Computed values

Crystal	Space group	Case	Theory	Remark	Valence-band DOS effective mass md* from HSE06 [m_e]
BaAs2P	C2/m	carriers: holes	HSE06 with spin-orbit coupling where it matters, at 300 K	-	1.05
CdSiP2 chalcopyrite	-	-	HSE06 with spin-orbit coupling where it matters, at 300 K	-	0.44
Tm2TeS2	Immm	-	HSE06 with spin-orbit coupling where it matters, at 300 K	without spin-orbit coupling	0.54
Ag2InGaTe2Se2	C2	-	HSE06 with spin-orbit coupling where it matters, at 300 K	-	0.50
2H-WS2	P6_3/mmc	carriers: holes	HSE06 with spin-orbit coupling where it matters, at 300 K	-	0.62
YCu3Te3	R-3	-	HSE06 with spin-orbit coupling where it matters, at 300 K	-	0.28
stannite-type Cu2ZnSiTe4	-	-	HSE06 with spin-orbit coupling where it matters, at 300 K	-	0.42
Cd2ZnS3	Cc	-	HSE06 with spin-orbit coupling where it matters, at 300 K	-	1.34
MgTe	F-43m	-	HSE06 with spin-orbit coupling where it matters, at 300 K	-	1.48
delafossite AgGaO2	R-3m	carriers: holes	HSE06 with spin-orbit coupling where it matters, at 300 K	-	5.60
Ag2ZnSiSe4	I-4	-	HSE06 with spin-orbit coupling where it matters, at 300 K	-	1.58
ordered CuIn0.5Al0.5Te0.5S1.5	P1	-	HSE06 with spin-orbit coupling where it matters, at 300 K	-	0.92
ordered CdTe0.25Se0.75	I-42m	carriers: holes	HSE06 with spin-orbit coupling where it matters, at 300 K	-	1.02
ordered BeSn0.5Ge0.5P2	I-4	-	HSE06 with spin-orbit coupling where it matters, at 300 K	-	0.46
SrAg2SiS4	I222	-	HSE06 with spin-orbit coupling where it matters, at 300 K	-	0.43
CuTaS3	Pnma	-	HSE06 with spin-orbit coupling where it matters, at 300 K	-	2.83